Simulation summary

HSE run on yttrium–cerium co-doped tetragonal HfO2 (P42/nmc), on 6.25% and 3.12% of cation sites respectively, with 1.56% of O sites vacant as compensation, unstressed, disorder represented by a single Hf29Y2CeO63 quasirandom cell (remark: not checked against measurements; the tetragonal cell is distorted, and is tetragonal only on average) finished: tr(ε∞)/3 = 4.42
HSE run on tetragonal P42/nmc Hf0.5Zr0.5O2 with Sc and P substituting 9.38% and 9.38% of the cations, respectively, unstressed, disorder represented by a single Hf13Zr13Sc3P3O64 quasirandom cell (remark: not checked against measurements; the tetragonal cell is distorted, and is tetragonal only on average; the cell is held, and may deform if free) finished: tr(ε∞)/3 = 4.34
GGA-PBEsol run on polar orthorhombic (Pca21) ZrO2 with V on 3.12% of the cation sites and N on 1.56% of the anion sites, stress-free, one quasi-random Zr31VO63N cell (remark: not checked against measurements) finished: tr(ε∞)/3 = 5.63
r²SCAN+rVV10 run on polar Pca2₁ phase of Hf0.5Zr0.5O2 with 6.25 cat.% Sc and Cl on 3.12% of anion sites, unstressed, disorder represented by a single Hf15Zr15Sc2O62Cl2 quasirandom cell (remark: not checked against measurements) finished: tr(ε∞)/3 = 4.93
r²SCAN+rVV10 run on P42/nmc tetragonal Hf0.5Zr0.5O2, Li on 6.25% of cation sites, compensating O vacancies on 4.69% of O sites, unstressed, disorder represented by a single Hf15Zr15Li2O61 quasirandom cell (remark: not checked against measurements; the tetragonal cell is distorted, and is tetragonal only on average; the cell is held, and may deform if free; nearer to cubic than to tetragonal) finished: tr(ε∞)/3 = 4.74
r²SCAN run on tetragonal (P42/nmc) HfO2 with Mg on 6.25% of the cation sites and compensating vacancies on 3.12% of the O sites, clamped to the polar phase's (111) plane at -2% biaxial strain, in its own lowest orientation, one quasi-random Hf30Mg2O62 cell (remark: not checked against measurements; the tetragonal cell is distorted, and is tetragonal only on average) finished: tr(ε∞)/3 = 4.46
DFT-LDA run on P21/c Hf0.75Zr0.25O2 with 6.25% of the cations replaced by Si, unstressed, disorder represented by a single Hf23Zr7Si2O64 quasirandom cell (remark: not checked against measurements) finished: tr(ε∞)/3 = 4.95
r²SCAN run on polar orthorhombic (Pca21) Hf0.5Zr0.5O2 with Ga on 3.12% of the cation sites and F on 1.56% of the anion sites, stress-free, one quasi-random Zr16Hf15GaO63F cell (remark: not checked against measurements) finished: tr(ε∞)/3 = 4.83
r²SCAN+rVV10 run on Mg-doped monoclinic Hf0.75Zr0.25O2 (P21/c) with Mg on 3.12% of cation sites and charge-compensating vacancies on 1.56% of O sites, unstressed, disorder represented by a single Hf23Zr8MgO63 quasirandom cell (remark: not checked against measurements) finished: tr(ε∞)/3 = 4.59
r²SCAN run on polar orthorhombic (Pca21) ZrO2 with Sc on 12.5% of the cation sites and compensating vacancies on 3.12% of the O sites, (001) film at -2% biaxial strain, one quasi-random Zr28Sc4O62 cell (remark: not checked against measurements; the polar phase is strongly distorted) finished: tr(ε∞)/3 = 4.94
DFT-LDA run on tetragonal (P42/nmc) HfO2 with La on 12.5% of the cation sites and compensating vacancies on 3.12% of the O sites, with the dopants filling adjacent cation planes in turn, normal to the polar phase's c axis, stress-free, Hf28La4O62 cell (remark: not checked against measurements; the tetragonal cell is distorted, and is tetragonal only on average; the cell is held, and may deform if free) finished: tr(ε∞)/3 = 5.12
r²SCAN run on m-phase Hf0.5Zr0.5O2 (P21/c) containing aluminum at 9.38% and vanadium at 9.38% of all cations, unstressed, disorder represented by a single Hf13Zr13Al3V3O64 quasirandom cell (remark: not checked against measurements) finished: tr(ε∞)/3 = 4.84
r²SCAN+rVV10 run on m-phase HfO2 (P21/c) containing gallium at 9.38% and vanadium at 9.38% of all cations, unstressed, disorder represented by a single Hf26Ga3V3O64 quasirandom cell (remark: not checked against measurements) finished: tr(ε∞)/3 = 4.85
DFT-LDA run on m-phase HfO2 (P21/c) containing magnesium at 3.12% and niobium at 6.25% of all cations, unstressed, disorder represented by a single Hf29Nb2MgO64 quasirandom cell (remark: not checked against measurements) finished: tr(ε∞)/3 = 5.08
r²SCAN run on tetragonal P42/nmc Hf0.5Zr0.5O2 with Sc and Mo substituting 12.5% and 6.25% of the cations, respectively, unstressed, disorder represented by a single Hf13Zr13Sc4Mo2O64 quasirandom cell (remark: not checked against measurements) finished: tr(ε∞)/3 = 4.99
HSE run on tetragonal (P42/nmc) Hf0.75Zr0.25O2 with Gd on 12.5% of the cation sites and compensating vacancies on 3.12% of the O sites, stress-free, one quasi-random Hf21Zr7Gd4O62 cell (remark: not checked against measurements; the tetragonal cell is distorted, and is tetragonal only on average; the cell is held, and may deform if free; nearer to cubic than to tetragonal) finished: tr(ε∞)/3 = 4.40
DFT-LDA run on tetragonal P42/nmc HfO2 with Al and Mo substituting 6.25% and 3.12% of the cations, respectively, unstressed, disorder represented by a single Hf29Al2MoO64 quasirandom cell (remark: not checked against measurements; the tetragonal cell is distorted, and is tetragonal only on average; the atoms moved further after the cell was relaxed, which leaves some stress) finished: tr(ε∞)/3 = 5.18
r²SCAN+rVV10 run on tetragonal (P42/nmc) ZrO2 doped with 6.25 at.% Sn (cation basis), coherent with the (111) plane of the polar phase at 0% biaxial strain, in its own most stable orientation, one SQS supercell (Zr30Sn2O64) (remark: not checked against measurements) finished: tr(ε∞)/3 = 5.06
r²SCAN+rVV10 run on P42/nmc tetragonal ZrO2, Al on 12.5% of cation sites, compensating O vacancies on 3.12% of O sites, coherent with the (111) plane of the polar phase at +2% biaxial strain, in its own most stable orientation, one SQS supercell (Zr28Al4O62) (remark: not checked against measurements; the tetragonal cell is distorted, and is tetragonal only on average) finished: tr(ε∞)/3 = 4.79
DFT-LDA run on monoclinic (P21/c) Hf0.25Zr0.75O2 with Mg on 6.25% of the cation sites and compensating vacancies on 3.12% of the O sites, stress-free, one quasi-random Zr23Hf7Mg2O62 cell (remark: not checked against measurements) finished: tr(ε∞)/3 = 5.05
DFT-LDA run on m-phase HfO2 (P21/c) containing scandium at 6.25% and phosphorus at 6.25% of all cations, unstressed, disorder represented by a single Hf28Sc2P2O64 quasirandom cell (remark: not checked against measurements) finished: tr(ε∞)/3 = 4.81
GGA-PBEsol run on tetragonal P42/nmc HfO2 with Sc and V substituting 3.12% and 3.12% of the cations, respectively, unstressed, disorder represented by a single Hf30ScVO64 quasirandom cell (remark: not checked against measurements; the cell is held, and may deform if free) finished: tr(ε∞)/3 = 5.24
GGA-PBEsol run on P42/nmc tetragonal HfO2, Ho on 6.25% of cation sites, compensating O vacancies on 1.56% of O sites, unstressed, disorder represented by a single Hf30Ho2O63 quasirandom cell (remark: not checked against measurements) finished: tr(ε∞)/3 = 5.13
HSE run on monoclinic (P21/c) ZrO2 with Al on 6.25% of cation sites and H on 3.12% of anion sites, unstressed, disorder represented by a single Zr30Al2O62H2 quasirandom cell (remark: not checked against measurements) finished: tr(ε∞)/3 = 4.46